Relaxed structures from a DFT study of the etch step (*O)2SiF2 + HF(g) + iPrOH(g) → (*O)SiF3 + *OH + CH3(CH(CH3)(OH))(g) (HF breaking the Si-O back bond, with iPrOH as the proton's relay; once the site has reacted with 1 HF) on amorphous SiO2 with 4.1 OH per nm²

They can include metastable forms, forms that only their symmetry keeps from distorting, and reference structures, such as a clean host or a free molecule. Many lattices were held, and may come from another functional. Learned potentials proposed many of the starting structures, and made any amorphous part.

A slab (3 C, 3 F, 21 H, 60 O and 29 Si atoms), relaxed in r2SCAN+rVV10 with the first 34 atoms held:
116
Lattice="12.0481 0 0 -0.1842 12.0409 0 0 0 25" pbc="T T F"
H 6.495 8.504 6
H 1.397 2.37 6.221
H 5.891 4.253 6.189
H 11.44 11.547 6.235
O 0.269 11.591 6.618
O 0.771 2.226 6.933
O 8.161 3.645 7.092
H 10.633 4.226 7.212
Si 6.606 3.958 7.436
Si 6.571 8.685 7.449
Si 0.771 0.764 7.654
O 7.192 10.182 7.744
H 2.94 4.14 7.884
Si 9.444 3.98 8.027
O 5.941 2.668 8.148
O 7.549 7.546 8.092
O 5.076 8.57 8.086
O 2.237 0.405 8.21
O 6.488 5.182 8.481
O 9.145 0.083 8.704
O 11.695 0.874 8.784
O 9.067 5.368 8.81
O 3.884 10.753 8.875
O 9.703 2.679 8.951
Si 7.654 6.183 8.968
Si 7.948 10.878 9.001
Si 3.326 0.06 9.347
Si 10.2 1.178 9.301
Si 4.285 9.267 9.312
O 8.806 9.659 9.647
O 2.968 8.441 9.835
O 6.863 11.426 10.101
O 5.329 9.28 10.562
O 2.308 11.819 10.685
Si 2.927 4.267 9.346
O 2.955 5.863 9.488
Si 5.338 2.525 9.644
O 4.481 1.15 9.661
O 4.288 3.695 10.011
O 1.685 3.574 10.171
O 7.344 6.482 10.52
Si 2.858 7.021 10.583
O 6.569 2.711 10.673
O 10.252 1.036 10.905
Si 9.304 9.547 11.19
O 1.44 6.782 11.334
O 10.871 9.858 11.368
O 4.16 7.025 11.563
Si 1.253 3.233 11.708
Si 7.173 11.533 11.717
O 11.701 3.051 11.817
O 8.991 8.08 11.761
O 9.025 3.113 11.947
Si 7.694 7.136 11.948
Si 4.986 8.401 11.915
Si 7.48 2.576 12.012
O 8.491 10.661 12.023
Si 10.352 2.168 12.064
Si 2.066 0.268 12.156
O 7.648 0.989 12.193
O 2.044 1.905 12.246
O 0.381 11.767 12.319
O 6.422 7.989 12.51
O 1.709 4.52 12.645
Si 11.675 10.38 12.665
Si 1.211 6.091 12.784
O 6.056 11.018 12.776
O 3.998 9.24 12.874
O 8.043 6.016 13.04
O 0.655 9.197 13.056
O 6.808 3.296 13.288
O 2.829 11.629 13.284
H 5.851 3.457 13.365
O 11.749 6.143 13.36
O 10.413 1.431 13.495
H 3.395 4.105 13.477
O 2.075 7.033 13.801
O 10.704 10.81 13.892
Si 3.469 10.297 13.981
O 4.177 4.01 14.051
Si 1.342 8.415 14.311
Si 6.218 10.917 14.415
H 4.541 5.403 14.465
Si 10.769 0.256 14.55
Si 8.379 6.203 14.623
F 4.779 6.31 14.766
O 9.737 7.066 14.81
H 3.55 2.21 14.856
Si 11.281 6.621 14.879
O 2.393 9.488 14.911
O 7.236 9.807 14.936
O 4.686 10.749 14.931
O 6.987 0.279 14.997
H 8.14 3.998 14.951
H 7.127 8.84 15.027
O 0.123 0.706 15.241
C 3.768 3.217 15.232
H 1.674 3.797 15.193
H 6.299 6.77 15.199
O 8.665 4.745 15.27
O 7.217 7.083 15.341
O 0.165 7.902 15.302
H 5.834 2.765 15.645
O 9.596 0.165 15.655
C 2.537 3.83 15.861
O 11.516 5.427 15.943
H 0.423 0.201 16.002
H 10.762 4.83 16.039
Si 8.125 0.62 16.075
H 2.725 4.869 16.145
C 4.965 3.186 16.15
F 8.115 2.19 16.258
H 5.21 4.191 16.506
H 2.27 3.275 16.763
H 4.744 2.563 17.019
F 7.782 0.001 17.476

A slab (2 F, 12 H, 59 O and 29 Si atoms), relaxed in r2SCAN+rVV10 with the first 34 atoms held:
102
Lattice="12.0481 0 0 -0.1842 12.0409 0 0 0 25" pbc="T T F"
H 6.495 8.504 6
H 1.397 2.37 6.221
H 5.891 4.253 6.189
H 11.44 11.547 6.235
O 0.269 11.591 6.618
O 0.771 2.226 6.933
O 8.161 3.645 7.092
H 10.633 4.226 7.212
Si 6.606 3.958 7.436
Si 6.571 8.685 7.449
Si 0.771 0.764 7.654
O 7.192 10.182 7.744
H 2.94 4.14 7.884
Si 9.444 3.98 8.027
O 5.941 2.668 8.148
O 7.549 7.546 8.092
O 5.076 8.57 8.086
O 2.237 0.405 8.21
O 6.488 5.182 8.481
O 9.145 0.083 8.704
O 11.695 0.874 8.784
O 9.067 5.368 8.81
O 3.884 10.753 8.875
O 9.703 2.679 8.951
Si 7.654 6.183 8.968
Si 7.948 10.878 9.001
Si 3.326 0.06 9.347
Si 10.2 1.178 9.301
Si 4.285 9.267 9.312
O 8.806 9.659 9.647
O 2.968 8.441 9.835
O 6.863 11.426 10.101
O 5.329 9.28 10.562
O 2.308 11.819 10.685
Si 2.928 4.27 9.351
O 2.952 5.868 9.494
Si 5.337 2.526 9.643
O 4.483 1.15 9.662
O 4.299 3.704 10.002
O 1.698 3.581 10.187
O 7.336 6.481 10.519
Si 2.856 7.023 10.592
O 6.57 2.698 10.679
O 10.247 1.036 10.905
Si 9.299 9.538 11.191
O 1.449 6.798 11.362
O 10.859 9.865 11.377
O 4.165 7.031 11.566
Si 1.271 3.251 11.734
Si 7.167 11.521 11.714
O 11.711 3.049 11.808
O 8.99 8.068 11.759
O 9.031 3.124 11.926
Si 7.686 7.135 11.945
Si 4.982 8.407 11.913
Si 7.505 2.556 11.997
O 8.466 10.631 12.033
Si 10.366 2.178 12.056
Si 2.058 0.278 12.152
O 7.665 0.973 12.19
O 2.047 1.906 12.244
O 0.37 11.78 12.317
O 6.417 7.99 12.518
O 1.682 4.531 12.669
Si 11.661 10.4 12.673
Si 1.219 6.09 12.809
O 6.033 11.03 12.767
O 4.001 9.234 12.89
O 8.021 6.011 13.042
O 0.642 9.22 13.068
O 6.84 3.259 13.306
O 2.819 11.625 13.275
O 11.747 6.177 13.373
O 10.398 1.453 13.493
H 5.968 2.949 13.57
O 2.069 7.053 13.832
O 10.68 10.835 13.892
Si 3.451 10.302 13.98
Si 1.322 8.431 14.322
Si 6.192 10.933 14.405
Si 10.743 0.281 14.555
Si 8.383 6.174 14.615
O 9.716 7.064 14.808
H 8.167 3.96 14.929
Si 11.274 6.642 14.888
O 2.383 9.497 14.92
O 7.216 9.825 14.931
O 4.67 10.751 14.932
O 6.951 0.3 14.975
H 7.079 8.866 15.003
O 0.089 0.72 15.258
O 8.662 4.721 15.262
O 0.138 7.936 15.313
O 7.209 7.041 15.366
H 6.351 6.623 15.473
O 9.552 0.207 15.645
H 0.385 0.234 16.032
H 10.803 4.824 16.046
O 11.519 5.468 15.967
Si 8.079 0.658 16.06
F 8.033 2.228 16.231
F 7.731 0.039 17.459

A slab (3 C, 3 F, 21 H, 60 O and 29 Si atoms), relaxed in r2SCAN+rVV10 with the first 34 atoms held:
116
Lattice="12.0481 0 0 -0.1842 12.0409 0 0 0 25" pbc="T T F"
H 6.495 8.504 6
H 1.397 2.37 6.221
H 5.891 4.253 6.189
H 11.44 11.547 6.235
O 0.269 11.591 6.618
O 0.771 2.226 6.933
O 8.161 3.645 7.092
H 10.633 4.226 7.212
Si 6.606 3.958 7.436
Si 6.571 8.685 7.449
Si 0.771 0.764 7.654
O 7.192 10.182 7.744
H 2.94 4.14 7.884
Si 9.444 3.98 8.027
O 5.941 2.668 8.148
O 7.549 7.546 8.092
O 5.076 8.57 8.086
O 2.237 0.405 8.21
O 6.488 5.182 8.481
O 9.145 0.083 8.704
O 11.695 0.874 8.784
O 9.067 5.368 8.81
O 3.884 10.753 8.875
O 9.703 2.679 8.951
Si 7.654 6.183 8.968
Si 7.948 10.878 9.001
Si 3.326 0.06 9.347
Si 10.2 1.178 9.301
Si 4.285 9.267 9.312
O 8.806 9.659 9.647
O 2.968 8.441 9.835
O 6.863 11.426 10.101
O 5.329 9.28 10.562
O 2.308 11.819 10.685
Si 2.936 4.271 9.348
O 2.962 5.868 9.491
Si 5.335 2.523 9.639
O 4.48 1.149 9.66
O 4.301 3.702 10.005
O 1.699 3.577 10.171
O 7.365 6.481 10.527
O 6.584 2.686 10.646
Si 2.865 7.023 10.588
O 10.24 1.023 10.905
Si 9.303 9.557 11.189
O 1.444 6.801 11.337
O 10.861 9.898 11.37
O 4.17 7.03 11.564
Si 1.266 3.245 11.711
Si 7.166 11.537 11.717
O 11.709 3.032 11.782
O 9.015 8.086 11.768
O 9.035 3.124 11.912
Si 7.709 7.153 11.947
Si 4.989 8.403 11.919
Si 10.36 2.173 12.043
Si 7.495 2.572 11.975
O 8.471 10.65 12.032
Si 2.069 0.282 12.154
O 7.66 0.991 12.197
O 2.053 1.912 12.24
O 0.376 11.797 12.324
O 6.44 8.008 12.503
O 1.636 4.529 12.652
Si 11.663 10.418 12.669
Si 1.193 6.092 12.774
O 6.044 11.041 12.781
O 3.998 9.246 12.874
O 8.066 6.049 13.061
O 0.63 9.228 13.061
O 6.716 3.311 13.186
O 11.708 6.169 13.328
O 2.818 11.627 13.286
O 10.402 1.476 13.496
H 5.096 3.937 13.663
O 2.023 7.044 13.816
H 7.286 3.689 13.891
O 10.694 10.854 13.902
Si 3.456 10.293 13.98
O 4.34 4.413 14.064
Si 1.304 8.432 14.312
H 4.594 5.727 14.392
Si 6.203 10.929 14.417
H 4.747 1.789 14.514
H 2.727 3.232 14.525
Si 10.758 0.304 14.551
F 4.817 6.691 14.647
Si 8.315 6.156 14.658
Si 11.338 6.565 14.885
O 2.37 9.494 14.912
O 7.239 9.83 14.936
O 4.675 10.744 14.935
O 6.974 0.287 15.014
C 3.637 3.574 15.029
O 9.752 6.806 14.992
H 7.131 8.867 15.043
O 8.24 4.569 15.068
O 0.109 0.763 15.244
H 6.273 6.892 15.181
O 0.1 7.932 15.289
C 4.488 2.38 15.394
O 7.222 7.086 15.402
O 9.584 0.245 15.66
H 11.573 4.501 15.738
H 0.509 0.169 15.884
H 5.417 2.694 15.881
H 2.68 5.303 15.903
O 11.846 5.408 15.903
H 8.192 4.264 15.978
Si 8.097 0.596 16.114
H 3.942 1.73 16.084
C 3.268 4.436 16.214
F 8.01 2.151 16.429
H 4.167 4.792 16.728
H 2.668 3.859 16.921
F 7.608 11.914 17.473

A slab (2 F, 12 H, 59 O and 29 Si atoms), relaxed in r2SCAN+rVV10 with the first 34 atoms held:
102
Lattice="12.0481 0 0 -0.1842 12.0409 0 0 0 25" pbc="T T F"
H 6.495 8.504 6
H 1.397 2.37 6.221
H 5.891 4.253 6.189
H 11.44 11.547 6.235
O 0.269 11.591 6.618
O 0.771 2.226 6.933
O 8.161 3.645 7.092
H 10.633 4.226 7.212
Si 6.606 3.958 7.436
Si 6.571 8.685 7.449
Si 0.771 0.764 7.654
O 7.192 10.182 7.744
H 2.94 4.14 7.884
Si 9.444 3.98 8.027
O 5.941 2.668 8.148
O 7.549 7.546 8.092
O 5.076 8.57 8.086
O 2.237 0.405 8.21
O 6.488 5.182 8.481
O 9.145 0.083 8.704
O 11.695 0.874 8.784
O 9.067 5.368 8.81
O 3.884 10.753 8.875
O 9.703 2.679 8.951
Si 7.654 6.183 8.968
Si 7.948 10.878 9.001
Si 3.326 0.06 9.347
Si 10.2 1.178 9.301
Si 4.285 9.267 9.312
O 8.806 9.659 9.647
O 2.968 8.441 9.835
O 6.863 11.426 10.101
O 5.329 9.28 10.562
O 2.308 11.819 10.685
Si 2.94 4.267 9.35
O 2.961 5.867 9.493
Si 5.342 2.519 9.642
O 4.479 1.149 9.658
O 4.308 3.702 10
O 1.704 3.584 10.185
O 7.353 6.485 10.525
O 6.6 2.667 10.636
Si 2.861 7.021 10.587
O 10.255 1.034 10.906
Si 9.293 9.553 11.193
O 1.448 6.799 11.352
O 10.851 9.888 11.384
O 4.164 7.033 11.569
Si 1.275 3.248 11.726
Si 7.168 11.549 11.716
O 11.713 3.055 11.801
O 9 8.082 11.772
O 9.034 3.135 11.909
Si 7.7 7.142 11.948
Si 4.986 8.405 11.913
Si 10.36 2.19 12.042
Si 7.489 2.576 11.986
O 8.454 10.635 12.038
Si 2.062 0.28 12.152
O 7.694 0.991 12.191
O 2.046 1.905 12.244
O 0.371 11.792 12.321
O 6.421 7.98 12.525
O 1.675 4.528 12.67
Si 11.654 10.42 12.678
Si 1.214 6.084 12.791
O 6.03 11.067 12.774
O 4.014 9.229 12.902
O 8.064 6.034 13.056
O 0.62 9.227 13.075
O 6.678 3.288 13.171
O 11.73 6.15 13.35
O 2.809 11.612 13.277
O 10.402 1.484 13.492
O 2.039 7.05 13.83
H 7.209 3.636 13.908
O 10.686 10.864 13.907
Si 3.45 10.298 13.984
Si 1.299 8.433 14.321
Si 6.185 10.971 14.408
Si 10.744 0.316 14.553
Si 8.344 6.111 14.643
Si 11.339 6.561 14.897
O 2.374 9.488 14.919
O 7.222 9.863 14.926
O 4.666 10.753 14.938
O 6.95 0.32 15.019
O 9.748 6.826 14.971
H 7.088 8.905 14.98
O 8.291 4.541 15.069
O 0.083 0.779 15.262
O 0.1 7.927 15.3
H 6.317 6.702 15.361
O 7.222 7.027 15.407
O 9.56 0.251 15.652
H 11.657 4.486 15.705
O 11.8 5.407 15.936
H 0.434 0.24 15.975
H 8.311 4.219 15.974
Si 8.08 0.616 16.116
F 8.012 2.165 16.451
F 7.59 11.921 17.469
